DFT results

Formula  Space group  System  Theory  Remark  Mean Fermi speed [10⁵ m/s]
ordered Ta0.5Nb0.5P  Pmm2  +5.4% shear strain between [001] and [010]  rev-vdW-DF2  doubtful  3.003